Formula  Space group  System  Theory  Remark  Result
tetragonal ZnNi4(110)  #87  film thickness 11.8 Å  HSE06  -  calculated E_gap 0.00 eV
hexagonal MnSc6As2  #189  -  HISS  -  D(E) averaged from about 0.4 eV below to about 0.4 eV above E_F 0.543 states/eV per atom
Hf2CoNiGe4  Pm  -  LDA  -  calculated E_gap 0.00 eV
tetragonal Ni3Pt2(110)  #139  film thickness 5.7 Å  r2SCAN  -  work function Φ 5.19 eV
tetragonal Ti8Sr5Ba3O24  #123  -  B3LYP  -  calculated largest E_g near the Fermi energy 3.518 eV; calculated E_LUMO − E_HOMO 3.518 eV
monoclinic FeSc5(100)  #12  film thickness 10.2 Å  PET-OMat-S (machine-learned potential)  -  surface formation energy 0.78 J/m²
TiRh2Sn  Immm  -  PET-OMAD-S (machine-learned potential)  -  G_H 80.75 GPa; E_VRH 212.3 GPa; polycrystalline Poisson's ratio ν (Hill average) 0.315; polycrystalline longitudinal elastic wave velocity v_l 5.423 km s⁻¹; aggregate shear-wave velocity V_S 2.821 km s⁻¹; Debye temperature from elastic constants 379.1 K
monoclinic Pb16CaBa7  #6  -  r2SCAN  -  E_form -0.60 eV/atom
CaBiO2I  I4mm  (100) surface, 9.9 Å film  r2SCAN  -  ionization potential 4.31 eV
MnCuFe8Pd4Ni2  I4/mmm  -  PET-OMat-S (machine-learned potential)  -  volume 12.7 Å3/atom
Mg3Ga2GeO8  Cm  neutral O vacancy (site 4 of 8), 28-atom cell, from the pure elements  SevenNet-0 (machine-learned potential)  -  E_form 5.72 eV
orthorhombic MoTaHf2Ge2  #26  -  WC  doubtful: it includes the strain energy of another functional's geometry  E_form -0.63 eV/atom